DFT results

| compound | system | theory | remark | reaction energy from total electronic energies [eV] | Gibbs reaction energy at 200 °C, all gases at 1 bar each [eV] | Gibbs reaction energy at 300 °C, all gases at 1 bar each [eV] | Gibbs reaction energy at 400 °C, all gases at 1 bar each [eV] |
|---|---|---|---|---|---|---|---|
| reaction 4 Ru(tmm)(CO)3(g) + 95/3 Al(CH3)3(g) + 16/3 H2(g) → Ru4Al13(s) + 56/3 AlH(CH3)2(g) + 8 C2H2(g) + 12 CO(g) + 173/3 CH3(g) | tmm: trimethylenemethane | rev-vdW-DF2 | this method missed its lab check, putting depositions too far uphill | 131.01 | 85.82 | 77.91 | 70.08 |
| the reaction 3 Mo((CH3)3CN)2(N(CH3)2)2(g) + SiH3CH3(g) → Mo3Si(s) + 6 CH3C(CH2)CH3(g) + 6 CH3NCH2(g) + HCN(g) + 17/2 H2(g) + 5/2 N2(g) | - | optB88-vdW//rev-vdW-DF2 | this method missed its lab check, putting depositions too far uphill | 13.06 | -3.26 | -6.14 | -9.02 |